First-principles data

short-circuited Pt(111)/wurtzite GaN(0001)/Pt(111) capacitor, 8-cation-plane slab, fcc Pt epitaxially strained to the slab, atomically abrupt contacts, no domain walls; PBEsol in Quantum ESPRESSO on r2SCAN+rVV10 geometries (remark: not checked against measurements); out-of-plane electric field in the film (negative if it opposes the polarization): 0.4 MV/cm
dissociation of adsorbed HCO into adsorbed CO and H on Co(0001); r2SCAN+rVV10//rev-vdW-DF2 (remark: the same calculation in rev-vdW-DF2 missed its lab check; the saddle is mainly another motion than the bond's breaking); activation barrier from the adsorbed reactant: 0.28 eV
gas-phase reaction GaMe2(OtBu) → GaMe(OtBu) + Me; PBE0-D3(BJ); Ga-C distance to the leaving ligand in the reactant: 1.956 Å; total Wiberg-Mayer bond order to the leaving ligand: 0.86; relaxed force constant of the bond that breaks: 231 N/m; Bader charge on the leaving ligand in the reactant: -0.41 e; electronic dissociation energy to unrelaxed fragments: 350 kJ/mol
dissociation of adsorbed CH2CH into adsorbed C2H2 and H on Rh(111); harmonic transition-state theory on r2SCAN+rVV10//rev-vdW-DF2 (remark: the same calculation in rev-vdW-DF2 missed its lab check on barriers; the slab's lower magnetic state isn't used); log10 of the forward rate constant in s⁻¹ (200 °C): 11.4; log10 of the forward rate constant in s⁻¹ (300 °C): 11.7; log10 of the forward rate constant in s⁻¹ (400 °C): 11.9; log10 of the backward rate constant in s⁻¹ (300 °C, per site at unit coverages): 7.0
amorphous Si3N4, surface groups: 4.3 NH2/nm² + 4.3 NH/nm², reaction N-H* + Hf(OiPr)4 → N-Hf(OiPr)3* + iPrOH (Hf(OiPr)4 = tetraisopropoxohafnium) at a full inhibitor layer of acetylacetone (enol) (bound by Hacac + NH2* → C5H7O2* + NH3; 3.4 per nm²), less one molecule per cell,, supercell area 1.16 nm², p_gas = 10 Pa; transition-state theory on rev-vdW-DF2//r2SCAN+rVV10 (remark: not checked against measurements; from a constrained structure, not a true saddle; its edge-sharing tetrahedra may be unusually reactive; one patch of a glass that a learned potential made; the slab has a lower form; with estimated vibrations); log10 of the reaction probability per collision (250 °C): -27.9
Al(CH3)2F on W(110); optB88-vdW//rev-vdW-DF2 (remark: the same calculation in rev-vdW-DF2 missed its lab check; a bond is so stretched that an adsorbate may be little more than its pieces; some starts fell apart, so it may be short-lived); adsorption energy (negative if bound): -1.77 eV; formation energy (against Al(s), CH4(g), HF(g) and H2(g)): -2.10 eV
amorphous Al2O3 with 7.2 OH per nm², reaction O-[C4H12NSi]* + MoF6 → O-MoF5* + [C4H12NSi]F at a full inhibitor layer of bis(dimethylamino)dimethylsilane (bound by SiMe2(NMe2)2 + H* → SiC4H12N* + C2H7N; 1.8 per nm²), 1.11 nm² cell; r2SCAN+rVV10 (remark: an unconfirmed saddle; one patch of a glass that a learned potential made; the slab has a lower form); reacting Si-F distance at the transition state: 1.64 Å; reacting Mo-O distance at the transition state: 1.85 Å; reacting Si-O distance at the transition state: 2.13 Å; reacting Mo-F distance at the transition state: 2.40 Å
substrate-free Hf0.5Zr0.5O2 film 5 cation layers thick, cut parallel to the (101) plane of the tetragonal P42/nmc crystal, indices in the a, b, c = 3.6, 3.6, 5.2 Å setting, Hf/Zr alternating plane by plane, after adsorption of 1 H2O per side per 45 Å² cell; r2SCAN+rVV10 (remark: not checked against measurements; sensitive to the arrangement of H); mean bond length of O bound to 3 cations (at the face with the higher vacuum level): 2.17 Å; mean Bader charge of O bound to 3 cations (at the face with the higher vacuum level): -1.33 e; mean bond length of O bound to 4 cations (at the face with the higher vacuum level): 2.21 Å; mean Bader charge of O bound to 4 cations (at the face with the higher vacuum level): -1.34 e; mean bond length of OH bound to 1 cation (at the face with the higher vacuum level): 2.00 Å; mean Bader charge of OH bound to 1 cation (at the face with the higher vacuum level): -0.65 e
RuAl (ruthenium monoaluminide) [Pm-3m, #221], (401)-oriented surface, unreconstructed, vicinal to Al-ended (100), second lowest-energy edge termination in PBEsol at midway chemical potentials, whose least coordinated atom is Al with 8 neighbours, with 0.5 fewer Al atoms per period than the crystal and its terraces would have; PBEsol (remark: not checked against measurements); surface energy (chemical potentials midway between the pure elements' limits): 1.8 J/m2
the reaction CH3OH* → CH3O* + H* on Mo(110) precovered with 7.1 F per nm², 1.12 nm² cell; rev-vdW-DF2 (remark: not checked against measurements); reaction energy (each species adsorbed separately): -1.09 eV
the gas-phase dissociative electron attachment e⁻ + ReH3 → ReH2 + H⁻; ωB97M-V//ωB97X-D3(BJ) (remark: not checked against measurements; a ground state's spin is unsure); thermochemical threshold energy at 0 K: 1.90 eV
methylated amorphous SiO2 (a model of SiOCH), with 2.8 Si-CH3 and 1.4 OH per nm², reaction O-H* + Ru(EtCp)2 → O-Ru(EtCp)* + EtCpH (Ru(EtCp)2 = bis(ethylcyclopentadienyl)ruthenium) at a full inhibitor layer of butyl(dimethylamino)dimethylsilane (bound by SiMe2(nBu)(NMe2) + H* → SiC6H15* + C2H7N; 0.7 per nm²), 1.45 nm² cell; HSE06-D3(BJ)//r2SCAN+rVV10 (remark: not checked against measurements; one patch of a glass that a learned potential made; the slab may have a lower form); transition-state energy (relative to the separated reactants): 2.14 eV; activation barrier (from the adsorbed state): 2.92 eV; shift of the transition-state energy by the inhibitor (inhibited less uninhibited surface, each at its best site): 0.90 eV; reaction energy (from the separated reactants to the adsorbed products): 1.35 eV; reaction energy (from the separated reactants to the separated products): 2.80 eV